{"formula": "hydroxylated (111)-oriented slab of bixbyite In₂O₃ with 3.4 bridged OH groups per nm²", "case": "surface In atom (bonded to 5 O, and to O of the adsorbate; 1.4 Å below the adsorbate-free surface's top heavy atom; one of 2 alike) beside reacted hexafluoroacetylacetone (enol) (split into C5HF6O2 (on In) and H (on O)), coverage = 0.56/nm2", "xc": "r2SCAN ΔSCF on r2SCAN+rVV10 geometries", "remark": "its lab check passed, but had no case like this; other products may be lower", "In 3d5/2 relative binding energy (substrate line set to zero) [eV]": 0.31, "initial-state contribution to the In 3d5/2 core-level shift relative to the substrate peak [eV]": 0.25, "In 3d5/2 final-state shift vs. the substrate line [eV]": 0.06}
{"formula": "Ru(0001) with one fcc-bound H atom per top-layer Ru atom", "case": "In atom (bonded to 3 Cl, and to Ru of the surface) of intact adsorbed InCl3, coverage = 0.99/nm2", "xc": "r2SCAN ΔSCF on r2SCAN+rVV10 geometries", "remark": "not checked against measurements", "XPS chemical shift of In 3d5/2 vs. In bonded to 3 Cl in InCl₃(g) (adsorbate-free surface work function added) [eV]": -4.18, "In 3d5/2 binding-energy shift excluding final-state relaxation, with the pre-adsorption surface work function added (reference: In bonded to 3 Cl in gas-phase InCl₃) [eV]": -1.64, "final-state (FS) term of the In 3d5/2 CLS (ref. In bound to 3 Cl in InCl₃ gas, adsorbate-free surface WF added) [eV]": -2.54}
{"formula": "bare InP(110)", "case": "surface In atom (bonded to 2 P, and to F and N of the adsorbate; 0.5 Å below the adsorbate-free surface's top heavy atom) beside reacted NF3 (split into N (on In and P), 2 × F (on P) and F (on In)), coverage 0.68 per nm²", "xc": "HSE06 ΔSCF on r2SCAN+rVV10 geometries", "remark": "its lab check passed, but had no case like this; other products may be lower", "In 3d5/2 relative binding energy (substrate line set to zero) [eV]": 0.15}
{"formula": "bare a-Al₂O₃", "case": "In atom (in C2H6In; bonded to 2 C, and to 2 O of the surface) of reacted InMe3 (split into C2H6In (on O) and CH3 (on Al)), coverage = 0.90/nm2", "xc": "PBEsol ΔSCF on r2SCAN+rVV10 geometries", "remark": "not checked against measurements; one small patch, and a learned potential made the glass; other products may be lower", "XPS chemical shift of In 3d5/2 referenced to In bound to 3 C in gaseous In(CH3)3 [eV]": -0.14}